Computed values

We ran rVV10 on Sc2Ge2Se5 (space group P-3m1) and found that its mh* (harmonic average over directions) is 0.741 m₀.
We ran PBE on a sheet of W2Se3S (+1% uniaxial strain along a shortest lattice vector) and found that its mh* (harmonic average over directions) is 0.423 m₀, its E_strained − E_unstrained is 1.092 meV/atom and its uniaxial membrane stress (negative in compression) is 1.158 N/m.
When AlBN2 (space group P-6m2) is calculated with rev-vdW-DF2 (remark: doubtful), the mh* (harmonic average over directions) is 1.224 m₀.
We ran PBE+D3(BJ) on ZrHfCl8 (space group P2) ((001)-plane biaxial strain: +0.75%) (remark: doubtful) and found that its mh* (harmonic average over directions) is 2.103 m₀.
We ran PBEsol on Ge5Si7 (space group Cm) (remark: doubtful: the gap is so narrow that the bands may be inverted) and found that its mh* (harmonic average over directions) is 0.163 m₀.
We ran PBEsol on 2H-SiC (space group P63mc) (+2.4% biaxial strain in the (10-10) plane) and found that its mh* (harmonic average over directions) is 0.639 m₀, its E_strained − E_unstrained is 19.62 meV/atom and its mean in-plane stress σ∥ (positive = tensile) is 12.23 GPa. In the lab, unstrained SiC (6H, P63mc) shows a hole mass of 1 m_e (single overall value).
When HfZrO4 (space group I-4m2) ((001)-plane biaxial strain: -1.5%) is calculated with r²SCAN (remark: doubtful), the mh* (harmonic average over directions) is 1.293 m₀.
We ran mBJ on SnTi2Ba3O9 (space group Cm) (remark: doubtful) and found that its mh* (harmonic average over directions) is 1.465 m₀.
We ran PBEsol+U on HfO2 (space group P42/mnm) (constrained to the TiO2 lattice) and found that its mh* (harmonic average over directions) is 1.843 m₀.
We ran MS2 on TiSiN2O (space group Cc) (pressurized to 4 GPa) and found that its mh* (harmonic average over directions) is 2.418 m₀.
When Si6Ge5Sn (space group P3m1) is calculated with r²SCAN, the mh* (harmonic average over directions) is 0.173 m₀.
We ran r²SCAN on LiHS (space group Pmc21) and found that its mh* (harmonic average over directions) is 0.991 m₀.